First-principles data

alpha-quartz SiO2 (P3221), Hf on Si's site next to interstitial O, charge 0, atom: O with 1 O at 1.54 Å, 1 Hf at 2.05 Å and 1 Si at 2.08 Å, part of the defect by PBEsol ΔSCF on r2SCAN geometries (remark: such values missed their lab check; less sure, as charge may have moved towards the hole) → O 1s binding energy shift with respect to the pristine bulk 0.44 eV